DFT results

* AlV2O4 [I41/amd], (101) surface, ending in half a plane of V over Al: DFT-r2SCAN change in distance of the outermost V atoms from the slab midplane on relaxation -0.07 angstrom
* CuP$_{2}$ [P2$_{1}$/c], (1 0 0)-oriented surface, Cu termination above P, from the bulk band edges: DFT-r2SCAN VBM depth below vacuum 4.2 eV
* Ti$_{3}$GaC [Cmcm], (0 1 0)-oriented surface, 2 Ti termination above Ti: DFT-r2SCAN work function φ 3.7 eV
* Ca$_{5}$Sb$_{2}$As$_{2}$ [Cmce], (0 0 1)-oriented surface, 2 Ca termination above Sb: r2SCAN+rVV10 surface energy 0.7 J/m2